First-principles data

When unstrained NiS (millerite, R3m) is measured, a = 9.616, c = 3.152 Å and the density is 5.4 g/cm³ (specific gravity of mineral). PBEsol predicts that β-nickel(II) sulfide (-1% isotropic strain within the (0001) plane) has a lattice constant a of 9.320 Å, a lattice constant c of 3.117 Å, a density of 5.784 g/cm³, a mean distance to the nearest neighbour of 2.191 Å, a shortest distance from Ni to its first shell of neighbours of 2.191 Å and a longest distance from Ni to its first shell of neighbours of 2.470 Å.